Calculated properties

We ran PBE+D3 on an ultrathin sheet of InSbSeSTe (remark: doubtful: it includes the strain energy of another functional's geometry) and found that its E_f is -0.32 eV per atom.